Simulation summary

* Zn2PBr [P3m1, no. 156]: LDA (remark: doubtful: it includes the strain energy of another functional's geometry) formation energy per atom -0.43 eV atom⁻¹
* Ti2VCN2 [Immm]: PBEsol formation energy per atom -1.42 eV atom⁻¹
* InAl3Ga2As6 [P3m1, no. 156]: PBEsol formation energy per atom -0.33 eV atom⁻¹
* Hf2ZrS6 [C2/m, no. 12], 2D slab, 1L: PBE (remark: doubtful: it includes the strain energy of another functional's geometry) formation energy per atom -1.63 eV atom⁻¹
* InSb3Te6 [Pm, no. 6], 2D slab, 1L: PET-OMAD-S+D3(BJ) (machine-learned potential) formation energy per atom -0.01 eV atom⁻¹
* MgCo6Si6 [P6/mmm]: PET-OMat-S (machine-learned potential) formation energy per atom -0.45 eV atom⁻¹
* In3Ga5Al2As10 [Pm, no. 6]: PET-OMat-S (machine-learned potential) formation energy per atom -0.31 eV atom⁻¹
* SnGeS2Se2 [Pm, no. 6]: r²SCAN+D3(BJ) formation energy per atom -0.35 eV atom⁻¹
* LuLaTe6 [Amm2, no. 38], 2D slab, 1L: PBE+D3(BJ) formation energy per atom -0.89 eV atom⁻¹
* CdZn3Se2Te2 [Cmm2, no. 35]: PBE formation energy per atom -0.55 eV atom⁻¹
* CuAg3Br4 [P-43m]: PW91 (remark: doubtful: it includes the strain energy of another functional's geometry) formation energy per atom -0.41 eV atom⁻¹
* Hf2ZrCN [R3m]: PBEsol formation energy per atom -1.17 eV atom⁻¹